| crystal | symmetry | system | theory | remark | result | measured |
|---|---|---|---|---|---|---|
| CdI2-type hafnium diselenide | - | - | r2SCAN+rVV10 | - | me* 0.49 m_e | - |
| MnBO3 | R-3, #148 | - | GGA-PBEsol | - | magnetic moment 0.20 μ_B/atom | - |
| TiCu | P-6m2, #187 | 5 GPa | GGA-PBEsol | - | a 2.610 Å; lattice parameter c 4.489 Å; ρ 6.985 g/cm³; average nearest-neighbour interatomic distance 2.610 Å; d_min(Cu–first shell) 2.610 Å; maximum distance from Cu to its first-shell neighbors 2.703 Å | TiCu (amorphous) at ambient pressure: density = 6.25 g/cm³ |
| KCrS2 (potassium chromium disulfide) | R-3m, #166 | - | HSE | - | largest local spin magnetic moment μ_spin 2.864 Bohr magnetons | ordered moment = 3.04 μB (for Cr, powder neutron diffraction) |
| Sn3S4Se2 | - | atomically thin sheet, +0.75% in-plane uniaxial strain perpendicular to the shortest lattice vector | GGA-PBEsol | - | me* 0.36 m_e | - |
| rocksalt lead(II) selenide | Fm-3m, #225 | R3m starting geometry | r2SCAN+rVV10 | - | energy per atom referenced to the Cmcm structure -34.21 meV per atom | - |
| Al3PAs2 | P3m1, #156 | 3 GPa | GW (G0W0@LDA) | - | theoretical min. direct gap 2.766 eV | - |
| Si3Ge5 | P-43m, #215 | - | Tersoff (force field) | - | volume 21.6 Å3/atom | - |
| In5GaTe2Se4 | - | sheet, +3% biaxial strain in its plane | PET-OMat-S (machine-learned potential) | - | total energy per atom referenced to zero strain 11.94 meV per atom; mean normal membrane stress (tension positive) 1.610 N/m | - |
| ScCu2InO4 | P-3m1, #164 | - | GGA-PBEsol | doubtful | direction-averaged hole mass mh (harmonic mean) 1.142 m_e | - |
| Pt3Pd2Ni3Si4 | Pm, #6 | - | GGA-PBE | - | ΔHf -0.60 eV per atom | - |
| In8WSSe6 | P3m1, #156 | - | r2SCAN+rVV10 | - | ρ 5.968 g/cm³; average nearest-neighbour interatomic distance 2.622 Å; a 3.969 Å; lattice parameter c 32.80 Å; avg. NN distance at the W site (3 neighbors) 2.464 Å | - |
| TaPtSe4 | P2/m | on the lattice of TiPtSe4 | GGA-PBEsol | - | density of states within about 0.2 eV of the Fermi energy 0.581 states/eV per atom | - |
| PbGe5 | P3m1, #156 | - | GGA-PBE | - | density of states within about 0.2 eV of the Fermi energy 0.135 states/eV per atom | - |
| Zr3TaC4 | R-3m, #166 | - | GGA-PBEsol | - | density of states within about 0.2 eV of the Fermi energy 0.249 states/eV per atom | - |
| rocksalt sodium iodide | - | (111) biaxial strain, ε = +1% | GGA-PBEsol | - | me* 0.26 m_e | - |